Calculated properties

In the lab, undoped MgTiO3 (R-3) shows a band gap of 3.7 eV (298 K). With HSE, we obtain for a neutral Ti-site vacancy (V(Ti)) in triclinic magnesium titanium oxide (MgTiO3) (P-1) (supercell of 30 atoms) a computed widest gap near the Fermi level of 2.537 eV, a computed gap between filled and empty levels of 0.881 eV, a net spin moment of the cell of 4 μB and a largest spin moment on one atom of 1.286 μB. Calculations on orthorhombic magnesium silver fluoride (Mg2AgF5) (Cmcm) with GW (G0W0@r2SCAN) yield a computed widest gap near the Fermi level of 5.669 eV and a computed gap between filled and empty levels of 5.669 eV.